DFT results

1. Al2BN2Sb (P3m1): MACE-MPA-0 (machine-learned potential) (remark: without LO-TO splitting) highest Γ-point phonon frequency 1062 cm⁻¹
2. monoclinic Ni₃Cu₇ intermetallic (C2/m): DFT-r2SCAN heat of formation 0.03 eV atom⁻¹
3. Ba2TiSnO6 (P4/mmm), +3.6% shear strain between [001] and [110]: TASK calculated Eg (direct) 3.728 eV
4. NbSi7C8 (P3m1): DFT (LDA) DOS near EF (about ±0.4 eV) 0.126 states/eV per atom